1. Cr(110) on LiCl(001) (rock salt structure): r2SCAN+rVV10 with HSE06 band edges ΦBn 2.91 eV
2. silver(100)/Ba3P14(010) Schottky contact, fit 3: r2SCAN+rVV10 with HSE06 band edges (remark: this method failed a lab check: a barrier's change between two metals on one substrate) ΦBn 0.573 eV, ΦBp 1.86 eV
3. HfSi on Ge(001): r2SCAN with HSE06 band edges ΦBn 0.541 eV, ΦBp 0.111 eV
4. germanium(001)/trimolybdenum silicide interface: r2SCAN with HSE06 band edges ΦBn 0.464 eV, ΦBp 0.188 eV
5. silver subfluoride (10-10)/zinc aluminum selenide (100) Schottky contact: r2SCAN+rVV10 with HSE06 band edges (remark: this method failed a lab check: a barrier's change between two metals on one substrate) ΦBn 0.947 eV, ΦBp 2.28 eV
6. iridium(110)/lanthanum hafnate (110) Schottky contact: r2SCAN+rVV10 with HSE06 band edges (remark: this method failed a lab check: a barrier's change between two metals on one substrate) ΦBn 2.59 eV, ΦBp 3.32 eV
7. Pm-3m ZrRu(100) on P-4m2 InGaAs2(100) [zincblende (110)], fit 4: r2SCAN+rVV10 with HSE06 band edges (remark: this method failed a lab check: a barrier's change between two metals on one substrate) ΦBn 0.0569 eV, ΦBp 0.502 eV
8. P-3m1 PtSe2(0001) on F-43m GaN(111)A: r2SCAN+rVV10 with HSE06 band edges (remark: this method failed a lab check: a barrier's change between two metals on one substrate) ΦBn 0.265 eV, ΦBp 2.74 eV